Simulation summary

Sr5Ni2Cr3O14 [C2/m] was studied in PBE+U, where its largest spin moment on one atom equals 2.000 μB.
alpha-WO3 [P4/nmm, No. 129] (-3% (001) biaxial strain) was studied in DFT (PBE) (remark: doubtful), where its hole mass (harmonic mean over directions) equals 1.496 m_e.